{"formula": "diamond-cubic Ge", "case": "interstitial He diffusion, neutral charge state", "xc": "DFT-HSE06", "migration barrier (in all three dimensions) [eV]": 0.60}
{"formula": "bixbyite Sc2O3", "case": "Sc-vacancy-assisted migration of Sc-site Zn, 4- charge state", "xc": "DFT-HSE06", "remark": "The guest and the vacancy have formal charges of one sign, so they may repel, and be kept together only by the definition", "migration barrier (in all three dimensions) [eV]": 2.38, "top of the highest hop in which the guest moves [eV]": 1.48}
{"formula": "orthorhombic Si2N2O", "case": "interstitial C diffusion, neutral charge state", "xc": "RPA+ on HSE06's orbitals", "remark": "At the highest saddle the closed shell isn't the lowest electronic state; this method missed its lab check", "migration barrier (in all three dimensions) [eV]": 3.64}
{"formula": "bixbyite In2O3", "case": "O vacancy diffusion, 2+ charge state", "xc": "CCSD(T) embedded in RPA+", "remark": "not checked against measurements", "migration barrier (one hop, over the third shortest distance, 2.96 Å) [eV]": 0.55}